Calculations on a reaction intermediate of In(CH3)3 + AlI3 → In(CH3)2I + Al(CH3)I2 (ligand exchange, gas phase) (off-pathway species, S = 0, with both reactant-side and product-side bonds) with ωB97X-D3(BJ) yield an In–C distance (bond broken in the reaction) of 2.59 angstrom, a MBO(In–C) for the bond broken during the reaction of 0.28, an Al–I distance (bond broken in the reaction) of 2.62 angstrom, a MBO(Al–I) for the bond broken during the reaction of 0.71, a r(In–I) for the bond made in the reaction of 2.80 angstrom and an In–I Mayer BO (bond made in the reaction) of 0.56.